| Compound | Symmetry | Case | Functional | Result |
|---|---|---|---|---|
| SnCdCu2Se2Te2 | #42 | Te-site As, 1 out of 8 | r2SCAN | unit-cell parameter a 8.460 Å; lattice parameter b 8.563 Å; lattice constant c 11.89 Å; ⟨dNN⟩ (dopant site, 4-fold coordination) 2.467 Å; relative change in mean atomic volume -1.523 % |
| Hf4S4SeTe3 | #156 | Hf-site Nb (next to 3 S and 3 Se), 1 out of 12 | r²SCAN+D3(BJ) | ΔE_sub 2.49 eV |
| (10-10)-oriented In3PAs2 surface | #164 | film thickness 10.2 Å | HSE06 | work function Φ 4.57 eV |
| Cd3ZnSe3Te | Pm | neutral Se vacancy (site 1 of 3), 32-atom cell | HSE06 | calculated widest band gap in the vicinity of the Fermi level 2.054 eV; calculated E_gap (HOMO-LUMO) 2.054 eV |